DFT results

CaCl2-type CaBr2 in Pnnm, +1% uniaxial strain along [010] | GGA-PBEsol | longest Ca–neighbour distance in the first coordination sphere: 2.895 Å | average transverse strain: -0.409 %
Li2AgF3 in P63/mcm | RPBE+D3 (remark: doubtful) | hole effective mass m_h* harmonically averaged over directions: 1.296 m₀